DFT results

With r2SCAN+rVV10, we obtain for orthorhombic GaAlS3 [Cmc21] a shear modulus of 26.4 GPa, a Young's modulus of 66.6 GPa, a Poisson ratio of 0.26, a density of 3.28 g/cm³, a hydrostatic bulk modulus of 36.3 GPa and a universal anisotropy index of 4.9.
Calculations on monoclinic Ti6P2N [C2/m] with r2SCAN yield a shear modulus of 97.3 GPa, a Young's modulus of 245 GPa, a Poisson ratio of 0.26, a density of 4.85 g/cm³, a hydrostatic bulk modulus of 170 GPa and a universal anisotropy index of 0.25.
With r2SCAN, we obtain for trigonal BaHfRuO6 [P312] a shear modulus of 27.9 GPa, a Young's modulus of 75.7 GPa, a Poisson ratio of 0.36, a density of 6.04 g/cm³, a hydrostatic bulk modulus of 78.5 GPa and a universal anisotropy index of 2.7.
With r2SCAN, we obtain for rhombohedral KLaO2 [R-3m] a shear modulus of 38.5 GPa, a Young's modulus of 97.9 GPa, a Poisson ratio of 0.27, a density of 4.69 g/cm³, a hydrostatic bulk modulus of 67.5 GPa and a universal anisotropy index of 0.79. In experiments on KLaO2 (R-3m), the density is 4.72 g/cm³ (α-NaFeO2 type, X-ray density).
Calculations on BaMg [Pm-3m] with r2SCAN yield a shear modulus of 11.0 GPa, a Young's modulus of 27.0 GPa, a Poisson ratio of 0.23, a density of 3.19 g/cm³, a hydrostatic bulk modulus of 16.6 GPa and a universal anisotropy index of 2.0.
With r2SCAN, we obtain for orthorhombic Ag3Au2 [Immm] a shear modulus of 29.6 GPa, a Young's modulus of 82.1 GPa, a Poisson ratio of 0.39, a density of 13.7 g/cm³, a hydrostatic bulk modulus of 123 GPa and a universal anisotropy index of 1.1.
With r2SCAN, we obtain for monoclinic SrAgP2O7 [P21/c] a shear modulus of 30.4 GPa, a Young's modulus of 78.6 GPa, a Poisson ratio of 0.29, a density of 4.18 g/cm³, a hydrostatic bulk modulus of 61.4 GPa and a universal anisotropy index of 0.86.
Calculations on triclinic C8H9NO9Zn [P-1] with r2SCAN+rVV10 yield a shear modulus of 13.1 GPa, a Young's modulus of 33.9 GPa, a Poisson ratio of 0.30, a density of 2.13 g/cm³, a hydrostatic bulk modulus of 26.6 GPa and a universal anisotropy index of 1.6.